Formula  System  Functional  Shortest Ru-N bond length to the leaving ligand in the reactant [Å]  Largest Ru-N separation between the centre and the leaving ligand in the reactant [Å]  Cumulative Wiberg-Mayer bond order of the leaving ligand to the remaining fragment  net Bader charge on the leaving group in the reactant [e]  Vertical electronic dissociation energy (unrelaxed fragments) [kJ mol⁻¹]
gas-phase reaction Ru(Me-amd)3 → Ru(Me-amd)2 + Me-amd  Me-amd: N,N'-dimethylacetamidinato  PBE0-D3(BJ)  2.066  2.071  0.96  -0.47  468